When Ru1 Zn3 (P6<sub>3</sub>/mmc, hexagonal) is calculated with DFT-r2SCAN, the formation energy is -0.14 eV/atom.
We ran r2SCAN+rVV10 on As1 S1 Sc1 (P4/nmm, tetragonal) and found that its formation energy is -1.56 eV/atom.
When Co2Mn4O11 (P-1) is calculated with DFT-r2SCAN, the formation energy is -1.78 eV/atom.
We ran DFT-PBEsol on Na7 O6 P1 (Cm, monoclinic) and found that its formation energy is -1.76 eV/atom.
When Bi3 O6 Y1 (R3, rhombohedral) is calculated with SCAN, the formation energy is -1.79 eV/atom.
We ran r2SCAN+rVV10 on O2 Sc2 Te1 (P2<sub>1</sub>/m, monoclinic) and found that its formation energy is -3.11 eV/atom.
We ran DFT-r2SCAN on Mg1 Rh1 Si1 (Pnma, orthorhombic) and found that its formation energy is -0.74 eV/atom.
We ran DFT-r2SCAN on RbNaY2O4 (P63/mmc) and found that its formation energy is -3.00 eV/atom.
When Hf6 Mg1 N3 S6 (P-31m, trigonal) is calculated with DFT-r2SCAN, the formation energy is -1.78 eV/atom.
We ran DFT-r2SCAN on B1 Mo1 N2 Zr2 (Cmcm, orthorhombic) and found that its formation energy is -1.47 eV/atom.
We ran HSEsol on Al1 Cd4 Ge3 Li7 Mg1 O16 (P1, triclinic) and found that its formation energy is -1.99 eV/atom.
When Pd1 Pt5 (Cmmm, orthorhombic) is calculated with DFT-r2SCAN, the formation energy is -0.01 eV/atom.
We ran DFT-r2SCAN on Mg2 O4 Pb1 (P4<sub>1</sub>22, tetragonal) and found that its formation energy is -2.10 eV/atom.
We ran r2SCAN+rVV10 on TiSn2O4 (Pbam) and found that its formation energy is -2.27 eV/atom.
We ran DFT-r2SCAN on Ac1 Al1 Co1 La1 O6 (F-43m, cubic) and found that its formation energy is -3.07 eV/atom.
When Se6S (C2) is calculated with DFT-r2SCAN, the formation energy is 0.01 eV/atom.